Simulation summary

Within PET-OMat-S (machine-learned potential), a neutral Mo vacancy in ZnMoN2 (space group P63mc) (32-atom cell, from the pure elements) is found to have a formation energy of 6.76 eV.

A Hf_Al center in monoclinic AlNbO4 (25% Hf substitution) was studied in MS1, where its net spin moment of the cell equals 1 μB and its largest spin moment on one atom equals 0.606 μB.

A (010) slab of La3Rh4Ga2 (space group C2/m, No. 12) (film thickness 6.3 Å) was studied in r2SCAN, where its theoretical band gap equals 0.00 eV.

Within HSE06, a neutral Ni_i center in Y3PdNiCuAl3 (space group P3, No. 143) (supercell size: 27 atoms) is found to have a density of states within about 0.4 eV of the Fermi level of 0.496 states/eV per atom.

The (110) surface of Nb3Au2 (space group I4/mmm) (9.5 Å film) was studied in r2SCAN+SOC, where its work function equals 4.65 eV.

A (100) slab of BaMgGa3 (space group I-4m2, No. 119) (film thickness 13.5 Å) was studied in HSE06 (remark: doubtful: it includes the strain energy of another functional's geometry), where its surface energy equals 0.78 J/m2.

Within r2SCAN+SOC, a neutral La_Al center in MgLa2Al (space group P4/mmm, No. 123) (supercell size: 32 atoms) is found to have a density of states within about 0.4 eV of the Fermi level of 0.826 states/eV per atom.

A (100) slab of MgGa2Al2 (space group I4/mmm, No. 139) (film thickness 6.2 Å) was studied in PET-OMat-S (machine-learned potential), where its surface energy equals 0.76 J/m2.

Within r2SCAN, the (11-20) surface of GaAl3AsSb3 (space group P3m1) (4.3 Å film) is found to have a mean distance to the nearest neighbour of 2.532 Å, a distance between the film's outermost nuclei of 2.791 Å and a shortest distance between two atoms of 2.389 Å.

Within r2SCAN+rVV10, a Pt_Ta center in 1T-TaS2 (1 out of 9) is found to have a lattice constant a of 3.400 Å, a lattice constant c of 5.871 Å, a mean distance from the doped site to its 6 nearest neighbours of 2.392 Å and a change in volume per atom of 0.720 %.

Within r2SCAN+D3(BJ), a neutral V_S center (site 2 of 2) in Al2S2ClBr (space group Cm, No. 8) (supercell size: 36 atoms) is found to have a theoretical widest gap near the Fermi level of 2.726 eV and a theoretical gap between filled and empty levels of 2.726 eV.

Within BEEF-vdW, a Sn_Ge center in BaMgAgGe2 (space group I-4m2, No. 119) (1 out of 10) is found to have a density of states within about 0.4 eV of the Fermi level of 0.296 states/eV per atom.